formula & symmetry & system & method & remark & result \\
\hline
germanium & - & bismuth–sulfur defect pair (Bi_Ge–S_Ge), at the measured lattice, charge 0, spin 1/2, about Cs symmetry, nucleus: Ge with 4 Ge at 2.45 Å, 6.22 Å from the atom with the most spin & r2SCAN on HSE06 geometries & this charge is never the stable one; sensitive to the k-mesh & spin density integrated over the atom's Voronoi cell 0.008 electrons \\
bixbyite yttrium sesquioxide & - & iron substitutional on yttrium, q = -2, S = 3/2, 6-fold coordinated Y site with a mean O–Y distance of 2.28 Å, approximate C1 symmetry & DD-PBE0 on HSE06 geometries & - & sum of Fe atomic spin populations 3.24 electrons; sum of O atomic spin populations -0.03 electrons; sum of Y atomic spin populations -0.21 electrons \\
aqueous species Ni(CH₂N₅)₂(OH)(H₂O)₃⁻ & - & octahedral, triplet, ligand bound by 2 ring N; ligand, in any protonation state: 5-aminotetrazolate & B3LYP-D4/C-PCM with no outer waters & a species may have a lower form & maximum harmonic frequency ω_max 3814 1/cm \\
hafnon (hafnium(IV) silicate) & - & yttrium–yttrium defect pair (Y_Hf–Y_Hf), lowest-energy structure taken separately for each charge & DD-r2SCAN & the supercell may bias an open shell's anisotropy; not checked against measurements & minimum eigenvalue of the elastic dipole tensor P(q = -1), electron chemical potential at the VBM (positive for a defect that expands the host) 26.5 eV; P2 (principal elastic dipole components ordered P1 ≤ P2 ≤ P3, positive = expansive), q = -1, EF = E_VBM 28.4 eV; largest elastic dipole eigenvalue at charge -1, Fermi energy at the valence-band maximum (positive if the lattice expands) 30.9 eV \\
anatase TiO2 with 1 Ga for Ti and 1 interstitial Li in 16 formula units & - & lowest arrangement found, stress-free & LDA & the same calculation in r2SCAN+rVV10 missed its lab check; the rutile cell can't hold a distortion that may lower it; these methods wrongly put other TiO2 phases below rutile & relative energy (rutile = 0) -36.7 meV per formula unit \\
rutile GeO2 & P42/mnm & Fe on Ge's site, charge +1, spin 3/2, about D2h symmetry, nucleus: Ge with 6 O at 1.87 to 1.97 Å, 3.47 Å from the atom with the most spin, mean of 4 alike & HSE & the isotropic part lacks core polarization & principal HFCC A(⁷³Ge), smallest in magnitude -0.65 MHz; ⁷³Ge hyperfine principal value A2 (ordered by magnitude) -0.68 MHz; ⁷³Ge A-tensor eigenvalue of largest magnitude -0.91 MHz \\
cassiterite (tin(IV) oxide) & - & cadmium substitutional on tin, charge +1, spin 3/2, about C1 symmetry, nucleus: Sn with 6 O at 2.06 to 2.07 Å, 3.92 Å from the atom with the most spin, mean of 2 alike & DD-PBE0 on HSE06 geometries & the isotropic part lacks core polarization & isotropic ¹¹⁹Sn hyperfine coupling constant A_iso 46.1 MHz; A_dip(¹¹⁹Sn) (A∥ = A_iso + 2A_dip) -0.89 MHz \\
hexagonal carborundum & P6₃mc & Si substituting for C at the Si-core 90° basal Shockley partial dislocation, 4H polytype, Burgers vector 1/3⟨1-100⟩, line along ⟨11-20⟩, glide plane (0001), core structure: glide set, with the single-period reconstruction, one defect per 12.3 Å of line & dielectric-dependent r2SCAN hybrid on r2SCAN geometries & the same calculation in r2SCAN missed its lab check in Si & segregation energy to the dislocation for charge state 0, sign chosen so that positive means attraction 2.45 eV \\
Ru(0001), with a full layer of H in fcc hollows & - & surface Ru atom (bonded to 2 H and 9 Ru, and to Si of the adsorbate; 0.1 Å above the adsorbate-free surface's top heavy atom; one of 2 alike) beside intact adsorbed SiCl2, coverage 0.99 per nm² & r2SCAN on r2SCAN+rVV10 geometries & a bond of the surface opens & ground-state Bader charge of Ru -0.16 e; Q_Bader of Ru (final state, incl. core-hole charge) -0.46 e; range of initial-state Ru 3d5/2 core-level shifts among like atoms (max − min) 0.07 eV \\
Mn at the Σ13 (431)[-111] symmetric tilt grain boundary in bcc Mo & - & substituting for Mo, 0.99 solute atoms per nm² & PBEsol + Landauer transport & the same calculation in r2SCAN missed its lab check on pure metals' clean boundaries; what a magnetic solute adds depends strongly on the functional; the functionals differ on the solute's moment; may not be converged & increase in resistance-area product over the clean boundary 0.009 fΩ m²; specific resistance (resistance × area) 0.779 fΩ m²; electron reflection coefficient R (mean) 48.9 %; Landauer conductance per unit area 0.6271 ×10¹⁵ S/m² \\
beta-trisilicon tetranitride & - & boron interstitial defect & r²SCAN & the spin is unsure; a lower state may be missing; the guest may have taken a host atom's site & unpaired electron count at charge -3 0.0 \\
substitutional Ga on the Ru site in amorphous Ru₇₂B₂₈ & - & unweighted average over sites & RPBE on r2SCAN geometries & not checked against measurements; a learned potential made the glass & substitution energy with bulk Ga and bulk Ru as reference states -0.29 eV \\
the product complex of the gas-phase silylation Cu(hfac)(cod) + SiH4 → Cu(SiH3)(cod) + Hhfac & - & singlet; Hhfac: hexafluoroacetylacetone (enol), cod: 1,5-cyclooctadiene, hfac: hexafluoroacetylacetonate & ωB97X-D3(BJ) & - & molar entropy at 298 K and 1 bar referenced to the isolated reactants -159.2 J/(mol K); additional inter-reactant C–Si bond distance 3.12 Å; Mayer bond order (MBO) of the additional C–Si bond linking the reactants 0.16; sum of Hirshfeld charges on the atoms of the first reactant 0.13 e \\
dissociative electron attachment to gas-phase HfF₄(PH₃) yielding F⁻ and HfF₃(PH₃) & - & - & CCSD(T)//ωB97X-D3(BJ) & not checked against measurements & thermochemical reaction threshold ΔE(0 K) 3.70 eV \\
Zr diffusion along the coincidence interface of Cu(111) with Ti(0001) & - & 4:3 surface unit cells, twist angle 30°, in-plane strain in Ti of -0.6% and -0.6% & r²SCAN & this method missed its lab check; an idealized interface & energy of substitutional Zr above the most favourable Zr configuration there 0.00 eV; relative stability of the Zr_Cu–V_Cu pair (energy above the most stable Zr state there) 0.25 eV; ΔE of the Zr interstitial or interstitialcy vs. the most stable Zr configuration there 0.72 eV \\
Si dangling bond back-bonded to two C and one O near the SiO₂/3C-SiC(001) interface & - & 0.8 Å into the 3C-SiC from interface 1, total charge 0, reaction: Si• + HF → Si-F + H & LC-ωPBE + transition-state theory with a kT/h prefactor & one path at one site in one model; the released atom ends up bonded, not free; not checked against measurements & log10 of the forward rate constant (s⁻¹) from the ZPE-corrected barrier at 125 °C -5.8; log10 of the forward rate constant (s⁻¹) from the ZPE-corrected barrier at 400 °C 2.1 \\
gas-phase formation of Sn(C₂H₅)₂(CH₃)₂ and Zn(C₂H₅)(CH₃) from Sn(C₂H₅)(CH₃)₃ and Zn(C₂H₅)₂ via ligand exchange & - & - & PBE0-D3(BJ)//ωB97X-D3(BJ) & not checked against measurements & molar reaction enthalpy ΔrH at T = 298 K -8.4 kJ mol⁻¹ \\
elementary step Rh(CH₂CHCH₂)(CO)₂* → Rh(CO)₂* + CH₂CHCH₂* on Rh(211) at an H precoverage of 11.2 nm⁻² & - & slab cell with a surface area of 1.07 nm² & r2SCAN+rVV10//rev-vdW-DF2 & the same calculation in rev-vdW-DF2 missed its lab check on clean surfaces' barriers; the slab's lower magnetic state isn't used; it binds differently on the clean surface; the clean surface's value is doubtful & ΔETS relative to the clean surface (gas-phase reference for both) 1.40 eV \\
hydroxylated anatase TiO2(001), with 4.7 terminal OH per nm² & - & band of the O-H stretch of hydrogen-bonded OH bonded to Ti (the lower in wavenumber of 2 such; 2 modes per cell), 1.3 nm² cell & GGA-PBEsol & the real surface's full reconstruction is left out & mean internuclear distance r of the bonds taking part in the stretch 1.031 Å \\
clean Al(111) & - & Cl atom (in Cl3Ti; bonded to Ti) of the adsorbed product of the step TiCl4 → TiCl3* + Cl*, coverage 0.91 × 10¹⁴ cm⁻² & PBEsol ΔSCF on r2SCAN+rVV10 geometries & its lab check passed, but had no case like this; the product may have lower forms & Cl 2p3/2 core-level binding energy (CLBE, Fermi-level reference, aligned to one measured peak) 198.46 eV \\
In-site Sn with added F close to the a-HfO₂/a-In₂O₃ interface & - & within non-crystalline In₂O₃, 3.0 Å from interface no. 1 & r²SCAN & one site in one model; not checked against measurements & E_reaction (passivation, F₂ reservoir) at EF = E_midgap of amorphous In₂O₃, negative for exothermic -2.18 eV; reaction energy of passivation by HF with release of 1/2 H₂, Fermi level at midgap of amorphous In₂O₃ (negative = exothermic) 0.64 eV \\
an extra Sb atom in amorphous Cu50Ta50 & - & relaxed from the largest voids, mean over sites & PBEsol on r2SCAN geometries & the same calculation in r2SCAN missed its lab check; a learned potential made the glass; single hops understate the barrier to diffusion & single-hop diffusion barrier, easiest hop 1.13 eV \\
a-In₂O₃ & - & O atom (bonded to 4 In; 3.75 Å from the defect) at an O vacancy (charge 0; the missing O was bonded to 3 In; nearest metals In at 1.8 Å, In at 2.0 Å, In at 2.6 Å, In at 3.5 Å and In at 3.8 Å) & HSE06 on r2SCAN geometries & such values missed their lab check; a learned potential made the glass; the structure isn't a minimum in HSE06 & C_Q(¹⁷O) 3.93 MHz \\
ordered Hf₀.₅Zr₀.₅O₂ & Pc & fluorine–lanthanum defect pair (F_O–La_Hf), ordered alloy, lowest-energy configuration for each charge state & HSE & the supercell may bias an open shell's anisotropy; a charge isn't stable at this strain; not checked against measurements & CTL (-1/-2) referenced to the valence band edge, -2% in-plane biaxial strain on (001) 5.201 eV; thermodynamic transition level ε(-1/-2) relative to the valence band maximum, uniaxial stress along [100] giving +1% strain 5.295 eV \\